UIrPt4 (F-43m): calculated and measured properties

Band gap: calculated: r2SCAN 0.00 eV | measured: 0 eV (AuBe5 type, a metal, no gap)